[RPBE ΔSCF on r²SCAN+rVV10 geometries] Ir(111), with a quarter layer of O in fcc hollows (2×2), surface Ir atom (bonded to 9 Ir, and to Cl of the adsorbate; 1.2 Å below the adsorbate-free surface's top heavy atom) beside intact adsorbed SiCl4, coverage 0.98 per nm² (remark: its lab check passed, but had no case like this; at best metastable, as a reacted form is lower): Ir 4f7/2 XPS peak position on a Fermi-referenced binding-energy scale calibrated with one measured line = 60.22 eV, Ir 4f7/2 core-level shift with respect to the substrate line = -0.59 eV